{"compound": "Sr4Ni2O7 (strontium nickel oxide)", "space_group": "C2/m", "method": "r2SCAN", "ε_p of occupied O states [eV]": -2.34}
{"compound": "Sr8Ni4O15 (strontium nickel oxide)", "space_group": "C2/m", "method": "r2SCAN", "ε_p of occupied O states [eV]": -2.02}
{"compound": "LaNiO3 (lanthanum nickel oxide)", "space_group": "R-3c", "method": "r2SCAN", "ε_p of occupied O states [eV]": -3.35}
{"compound": "Sr10Ni5O19", "space_group": "Immm", "method": "r2SCAN", "ε_p of occupied O states [eV]": -1.98}